First-principles data

Zr2V2WRe (space group C2/m) | PBE (remark: doubtful: it includes the strain energy of another functional's geometry) | formation energy per atom: -0.2 eV atom⁻¹
Ba2Ti2Se3Te3 (space group P-6m2) | MACE-MPA-0 (machine-learned potential) | formation energy per atom: -1.3 eV atom⁻¹
Hf3VCN3 (space group I4mm) | MACE-MPA-0 (machine-learned potential) | formation energy per atom: -1.4 eV atom⁻¹
WTiTe4 (space group P-6m2) | optB88-vdW | formation energy per atom: -0.4 eV atom⁻¹
BaSr2O3 (space group P-3m1) | PBEsol | formation energy per atom: -2.8 eV atom⁻¹
HgBiO2 (space group P21/m) | PBE+D3(BJ) | formation energy per atom: -0.8 eV atom⁻¹
Ga2Se2Te (space group R3m) | LDA | formation energy per atom: -0.3 eV atom⁻¹
FeHI (space group P63/mmc) | PBE (remark: not the ground state) | formation energy per atom: 0.3 eV atom⁻¹
Ba2ZrTiO6 (space group Fm-3m) | PBE | formation energy per atom: -3.3 eV atom⁻¹
O3-potassium chromium disulfide | PBE | formation energy per atom: -0.9 eV atom⁻¹
In2B4N5P (space group P3m1) | LDA (remark: doubtful: it includes the strain energy of another functional's geometry) | formation energy per atom: 0.2 eV atom⁻¹
Ag3Sn (space group Fm-3m) | LAK (remark: doubtful: it includes the strain energy of another functional's geometry) | formation energy per atom: 0.2 eV atom⁻¹ [measured: Ag3Sn (Pmmn): formation enthalpy = -16.8 kJ/mol (298 K)]
SnSi2CGe2 (space group P3m1) | r²SCAN+rVV10 (remark: doubtful: it includes the strain energy of another functional's geometry) | formation energy per atom: 0.5 eV atom⁻¹
Ga3Sb2P5 (space group R3m) | PBE | formation energy per atom: -0.1 eV atom⁻¹
PbAl2TiO6 (space group P-3m1) | LDA (remark: doubtful: it includes the strain energy of another functional's geometry) | formation energy per atom: -2.7 eV atom⁻¹
Pd2PSb2Cl (space group P21) | vdW-DF | formation energy per atom: -0.4 eV atom⁻¹